* intermetallic Ca3YNi8 (space group #8), neutral Ca-on-Ni antisite (Ca_Ni) (site 2 of 4), 36-atom supercell: r2SCAN meta-GGA mean outward shift of the defect site's first shell of neighbours 0.132 Å, largest shift of a host atom 0.139 Å
* GeTe3Ti, neutral Te-on-Ti antisite (Te_Ti) in a sheet, 30-atom supercell: r²SCAN+D3(BJ) density of states within about 0.4 eV of the Fermi level 0.299 states/eV per atom, spin polarisation near the Fermi level 83.93 %, net spin moment of the cell 6 μB, largest spin moment on one atom 1.152 μB